DFT results

- GaCo<sub>2</sub>LiO<sub>4</sub> in #121: HSE06 (remark: not the ground state) E<sub>form</sub> -1.81 eV per atom
- Zn<sub>2</sub>STe in #156, +3% uniaxial strain along [11-20]: PBEsol (remark: without LO-TO splitting) ω<sub>max</sub>(Γ) 321 cm^-1